Y4As3S in Cmmm, orthorhombic by GGA-PBEsol -> mean atomic volume 22.9 Å³ per atom
SnV in I4/mmm, tetragonal by HSE06 hybrid DFT -> mean atomic volume 18.7 Å³ per atom